{"compound": "(-111) face of monoclinic-phase HfO2 hydroxylated to 2.3 terminal and 2.3 bridging OH nm⁻² with 2.3 coadsorbed H2O nm⁻²", "system": "Xe atom (no bond to the surface) of reacted XeF2 (split into Xe (with no bond to the surface) and 2 × F (on Hf)), coverage 0.76 × 10¹⁴ cm⁻²", "method": "PBEsol ΔSCF on r²SCAN+rVV10 geometries", "remark": "its lab check passed, but had no case like this; other products may be lower", "EB(Xe 3d5/2) (adsorbate-free surface E_vac = 0, calibrated to one experimental line) [eV]": 675.52}